Formula & Symmetry & System & Theory & Remark & Result \\
\hline
Zn5SeTe4 & I-4m2 & - & DFT-LDA & - & average electron effective mass 0.07 mₑ \\
ScAg$_4$ & I4/m & (110) face, 13.8 Å film & r2SCAN meta-GGA & - & surface formation energy 1.34 J/m^2 \\
Ti$_5$Pt$_5$Ge$_2$Si$_3$ & Imm2 & hafnium-on-titanium substitution (Hf$_{\mathrm{Ti}}$) (site 1 of 3), 1 in 10 & HSE06 hybrid DFT & - & calculated largest gap near E$_F$ 1.696 eV; calculated electronic gap between occupied and empty levels 1.696 eV \\
galena (lead sulfide) & - & palladium-on-lead substitution (Pd$_{\mathrm{Pb}}$), 1 in 16 & DFT-LDA & - & calculated electronic gap between occupied and empty levels 0.000 eV \\
Mg$_2$CdHg$_5$Se$_2$Te$_6$ & P1 & - & PET-MAD-S 1.6+D3(BJ) (machine-learned potential) & - & isotropic shear modulus μ (Hill approximation) 11.56 GPa; Young's modulus (Voigt–Reuss–Hill average) 31.71 GPa; largest normal-mode wavenumber at the simulation cell's Brillouin-zone center 278.4 1/cm; ΔE$_{mix}$ vs. Cm MgCd$_3$SeTe$_3$ and Cm MgHg$_3$SeTe$_3$ -2.049 meV atom⁻¹; isotropic Poisson ratio (VRH) 0.371; longitudinal sound velocity v$_l$ (polycrystalline) 2.932 km/s \\
MgZr$_6$N & P-1 & hafnium-on-zirconium substitution (Hf$_{\mathrm{Zr}}$) (14-fold site), 1 in 18 & SOGGA & doubtful: it includes the strain energy of another functional's geometry & substitution energy E$_{sub}$ 0.07 eV \\
Mg$_5$Pd$_6$Sn & P2/m & zinc-on-palladium substitution (Zn$_{\mathrm{Pd}}$) (next to 7 Mg, 6 Pd and 1 Sn), 1 in 12 & r2SCAN meta-GGA & - & density of states N(E) averaged over approximately E$_F$ ± 0.4 eV 0.338 states/eV per atom \\
Ti$_2$ZrCoRh$_2$ & I4mm & - & optB86b-vdW & - & density of states N(E) averaged over approximately E$_F$ ± 0.4 eV 0.923 states/eV per atom \\